Computed values

Compound  Symmetry  System  Functional  Directional harmonic mean hole mass ⟨1/m_h*⟩⁻¹ [m0]
C6 Ge3 Si2 Sn1  #8  -  SCAN  0.412
Bi2Te3 (bismuth(III) telluride)  #166  2D sheet, 2 monolayers  PBE+D3(BJ)  0.273